Calculations on PbPt2I6 [P-1] with HSE06 yield a calculated smallest direct gap of 1.72 eV. Calculations on AgMoO₂F₄ [C2/m] with r2SCAN+U yield a calculated smallest direct gap of 0.68 eV. Calculations on NbReO₆ [P2₁/m] with HSE06 yield a calculated smallest direct gap of 2.48 eV. Calculations on La₂LuAlO₆ [R-3] with HSE06 yield a calculated smallest direct gap of 6.21 eV. Calculations on Lu₂ZnZrO₆ [R3] with HSE06 yield a calculated smallest direct gap of 5.81 eV, a density of 7.86 g/cc and a formation energy with respect to competing phases of 99 meV per atom. Calculations on KLaMnWO6 [P21/m] with r2SCAN+rVV10 yield a calculated smallest direct gap of 1.50 eV. With r²SCAN, we obtain for LuUO₄ [Fddd] a calculated smallest direct gap of 0.85 eV. With HSE06, we obtain for BeP2O4F4 [I4122] a calculated smallest direct gap of 8.25 eV. With r²SCAN, we obtain for YMn₂H₆ [F-43m] a calculated smallest direct gap of 1.74 eV. With HSE06, we obtain for MgBeSi₂N₄ [Pc] a calculated smallest direct gap of 6.62 eV. With HSE06, we obtain for Rb₄BiSnI₃ [R3m] a calculated smallest direct gap of 0.55 eV. Calculations on Ce₃ZrO₈ [P4/mmm] with HSE06 yield a calculated smallest direct gap of 3.59 eV. Calculations on Ra₂TiPoO₆ [P4mm] with r2SCANh yield a calculated smallest direct gap of 3.16 eV, a density of 8.47 g/cc and a formation energy with respect to competing phases of 0 meV per atom. With HSE06, we obtain for LiEuBi [Pnma] a calculated smallest direct gap of 0.32 eV. Calculations on K₂BaI₄ [Pbam] with HSE06 yield a calculated smallest direct gap of 4.92 eV. Calculations on Ra₃Sm₄O₉ [P-6] with HSE06 (remark: 4f levels left out) yield a calculated smallest direct gap of 4.19 eV.